| Crystal | Symmetry | Case | Theory | Remark | Work function [eV] |
|---|---|---|---|---|---|
| Y₅SnSe₄(100) | I4/m | thickness t = 18.3 Å | DFT (r2SCAN) | - | 2.8 |
| Ba₂Ag₂Sn(010) | C2/c | thickness t = 9.4 Å | hybrid DFT (HSE06) | doubtful | 2.7 |
| TiIrAu(100) | C2/m | thickness t = 17.4 Å | hybrid DFT (HSE06) | - | 4.7 |
| GdCuGe(11-20) | P6₃/mmc | thickness t = 8.4 Å | SOGGA | - | 3.8 |
| Ag₄SnSb(110) | P4/mmm | thickness t = 5.2 Å | DFT (PBEsol) | - | 4.5 |
| Ca₃Sn(10-10) | P6₃/m | thickness t = 12.4 Å | hybrid DFT (HSE06) | - | 2.6 |
| Sc₅RuAu₄(110) | P4/mmm | thickness t = 9.3 Å | hybrid DFT (HSE06) | - | 3.7 |
| Ag₄Cu(0001) | R-3m | thickness t = 11.4 Å | HSE12s | - | 4.4 |
| MoNi₂ | - | (001)-oriented film, approximately 11 Å thick | DFT (PBEsol) | - | 4.4 |
| Pt8In | I4/mmm | (100) surface, 16.8 Å film | r²SCAN+SOC | - | 5.2 |
| CuAl₄(10-11) | R-3m | thickness t = 4.9 Å | HISS | doubtful | 4.3 |
| Rh₂AgSi(110) | P4/mmm | thickness t = 4.0 Å | DFT (r2SCAN) | - | 4.7 |
| LiInF₃(010) | P-1 | thickness t = 9.5 Å | DFT (r2SCAN) | - | 5.6 |
| Co₅CuGa₄(101) | P4/mmm | thickness t = 11.1 Å | BEEF-vdW | - | 4.3 |
| ZrMoSi(100) | Pnma | thickness t = 13.9 Å | hybrid DFT (HSE06) | - | 2.9 |
| ScZrRuIn(110) | P4mm | thickness t = 11.4 Å | DFT-LDA | - | 4.3 |
| La2Sc | - | (110) film, about 10 Å thick, with Y for the outermost La | HISS | - | 2.7 |
| TaNbCo₂(010) | P2₁/m | thickness t = 5.9 Å | OFR2 | - | 4.4 |
| Zr₂Ti₂C₃(001) | C2/m | thickness t = 15.8 Å | r²SCAN+rVV10 | - | 3.5 |
| PdSeI₂(010) | P-1 | thickness t = 12.8 Å | DFT (PBEsol) | - | 5.5 |
| BaAg5Zn2 | Immm | (010) surface, 7.6 Å film | WC | - | 3.2 |
| MnAgAl₂(110) | P4/mmm | thickness t = 3.9 Å | hybrid DFT (HSE06) | - | 4.2 |
| SrPdIn | Pnma | (001) surface, 8.5 Å film | DFT (PBEsol) | - | 2.7 |
| La₃Pt₄Ge₂(010) | C2/m | thickness t = 6.5 Å | DFT (PBEsol) | - | 3.7 |
| LaPd2Au | Pmma | (001) surface, 20.5 Å film | DFT (PBEsol) | - | 3.9 |
| Ca₂Ni₃CuSi₂(11-20) | P3m1 | thickness t = 9.9 Å | HSE12s | - | 3.7 |
| PdAu₃Sn₆(11-20) | P3m1 | thickness t = 6.8 Å | DFT (PBEsol) | - | 4.4 |
| In₂Sb₄Se₄Te₅ | - | point defect Ge_{Sb} (site 2 of 4) in a sheet, 1/8 substitution | DFT (PBEsol) | - | 5.2 |
| Sc₅Co₄Pd(110) | P4/mmm | thickness t = 6.5 Å | vdW-DF2 | - | 3.5 |
| Fe₆SiGe₂(10-10) | P-62m | thickness t = 5.6 Å | DFT (PBEsol) | - | 4.7 |
| ScMoC₂ | - | (11-20)-oriented film, roughly 8 angstroms thick, using the ordered phase's crystallographic axes, outermost scandium atoms replaced by lutetium | HISS | doubtful | 3.4 |
| SrAgAl₂Si(010) | Imm2 | thickness t = 8.8 Å | vdW-DF-C09 | - | 3.4 |